Calculations on orthorhombic silicon(IV) selenide (+3% biaxial strain in the (001) plane) with MACE-MPA-0+D3(BJ) (machine-learned potential) yield a strain energy of 5.065 meV per atom and a mean in-plane stress σ_∥ (positive = tensile) of 0.836 GPa.

With r2SCAN, we obtain for Hf6Zn4InPb (space group I4/mmm) (+3% biaxial strain in the (001) plane) (remark: doubtful) a strain energy of 13.05 meV per atom.

With PET-OMAD-S (machine-learned potential), we obtain for rhombohedral Sn5S2SeTe2 (space group R-3m) (+0.8% biaxial strain in the (0001) plane) a strain energy of 0.587 meV per atom and a mean in-plane stress σ_∥ (positive = tensile) of 0.470 GPa.

Calculations on YVO4 (space group I41/amd) (+2% biaxial strain in the (100) plane) with PET-OMat-S (machine-learned potential) yield a strain energy of 9.343 meV per atom and a mean in-plane stress σ_∥ (positive = tensile) of 5.235 GPa.

With PET-OMat-S (machine-learned potential), we obtain for monoclinic LaYFe2CGe2 (space group Cm) (+0.5% uniaxial strain along [100]) a strain energy of 0.258 meV per atom and a σ (uniaxial, tension positive) of 0.954 GPa.

With EAM (force field), we obtain for monoclinic Ag2CuAu9 (space group C2/m) (+0.75% biaxial strain in the (100) plane) a strain energy of 1.160 meV per atom and a mean in-plane stress σ_∥ (positive = tensile) of 1.485 GPa.

With PET-OMat-S (machine-learned potential), we obtain for trigonal In5AlN3As3 (space group P3m1) (+4.5% shear strain between [0001] and [11-20]) a strain energy of 2.858 meV per atom and a τ of 1.000 GPa.

Calculations on tetragonal Li8Cu (space group I4/mmm) (+2% biaxial strain in the (100) plane, other dimensions held) with PET-OMat-S (machine-learned potential) yield a strain energy of 1.789 meV per atom and a mean in-plane stress σ_∥ (positive = tensile) of 0.786 GPa.

Calculations on rhombohedral diantimony tritelluride (space group R-3m) (+1.2% shear strain between [11-20] and [1-100]) with optPBE-vdW yield a strain energy of 0.380 meV per atom and a τ of 0.295 GPa.

Calculations on tetragonal LaMnGe (space group P4/nmm) (+2% uniaxial strain along [001]) with LDA yield a strain energy of 0.932 meV per atom and a σ (uniaxial, tension positive) of 0.641 GPa.

With EAM (force field), we obtain for tetragonal Ti2Fe (space group I4/mmm) (+1.5% biaxial strain in the (110) plane) (remark: doubtful: it relaxed to a cell whose proportions differ from the given one's by over 8%) a strain energy of 5.059 meV per atom and a mean in-plane stress σ_∥ (positive = tensile) of 3.450 GPa.

Calculations on cubic Sr4Ga6O12S (space group I-43m) (+0.75% biaxial strain in the (001) plane) with PBEsol yield a strain energy of 0.401 meV per atom and a mean in-plane stress σ_∥ (positive = tensile) of 0.512 GPa.

With PBEsol, we obtain for thortveitite-type indium pyrosilicate (+1% uniaxial strain along [001]) a strain energy of 0.484 meV per atom and a σ (uniaxial, tension positive) of 1.453 GPa.

With rev-vdW-DF2, we obtain for MgTeMoO6 (space group P21212) (+1% biaxial strain in the (001) plane) a strain energy of 1.457 meV per atom and a mean in-plane stress σ_∥ (positive = tensile) of 2.022 GPa.

Calculations on orthorhombic Hf3Ta3Si4 (space group Amm2) (+1% uniaxial strain along [100]) with PET-OMAD-S (machine-learned potential) yield a strain energy of 0.850 meV per atom and a σ (uniaxial, tension positive) of 1.607 GPa.

With PBEsol, we obtain for Hg2Cd3S4Te (space group R3m) (+2.25% biaxial strain in the (10-10) plane) a strain energy of 5.516 meV per atom and a mean in-plane stress σ_∥ (positive = tensile) of 1.612 GPa.